orthorhombic LiSi2Sb3 (Imm2, No. 44) | SevenNet-l3i5 (machine-learned potential) | enthalpy of formation 0.0 eV/atom
InBiSb2Se2Te4 (Pm) | DFT-LDA | average volume per atom 29 Å³/atom
hexagonal RbAgTe (P63/mmc, No. 194), with the lattice vectors of CsAgTe | HSE06 hybrid DFT | average nearest-neighbour interatomic distance 3.192 Å | mean distance d_avg of the 12 nearest atoms from the Rb site 3.972 Å
GaAl2BSb4 (R3m) | GGA-PBEsol | Debye temperature from elastic constants 286.5 K
tetragonal Zr4AuAg (P4/mmm, No. 123) | GGA-PBEsol (remark: without LO-TO splitting) | ω_max(Γ) 209 cm^-1
hexagonal InLuZn (P-62m, No. 189) | rMS-RPBEl | average volume per atom 21 Å³/atom
HfTi2Au (P4/mmm) | GGA-PBEsol | average volume per atom 18 Å³/atom
orthorhombic ordered Si0.5Ge0.5 (Fmmm, No. 69), -1.5% biaxial strain parallel to (001), zero out-of-plane strain | r2SCAN meta-GGA (remark: doubtful: the gap is so narrow that the bands may be crossed or inverted) | calculated band-gap energy 0.1 eV [experiment: Si0.5Ge0.5 (alloy, amorphous): optical gap = 1.43 eV (film, hydrogenated a-Si,Ge:H, about 50 at.% Ge, magnetron sputtered, Tauc plot)]
ScZnAlO4 (Imma) | PET-OMat-S (machine-learned potential) | Hill shear modulus 83.22 GPa | E_VRH 213.1 GPa | Poisson's ratio νH in the Hill approximation 0.280 | longitudinal wave velocity of the polycrystalline aggregate 7.925 km/s | aggregate shear-wave velocity VS 4.379 km/s | Debye temperature from elastic constants 653.1 K
monoclinic Pb2CdO2I2 (C2/m, No. 12) | evGW0@r2SCAN | calculated direct gap Eg,dir 3.285 eV
rhombohedral W4Pt (R-3m, No. 166) | GGA-PBEsol | elastic stiffness constant C33 574.0 GPa | elastic stiffness constant C44 94.47 GPa | intraband plasma frequency ωp (isotropic average) 4.834 eV | ab-plane unscreened plasma frequency 4.327 eV | unscreened plasma frequency along c 5.715 eV | product of resistivity and electron mean free path, averaged over directions 9.459 10⁻¹⁶ Ω m²
trigonal Cd2SnS2Te (P3m1, No. 156) | PET-OMAD-S (machine-learned potential) | average volume per atom 30 Å³/atom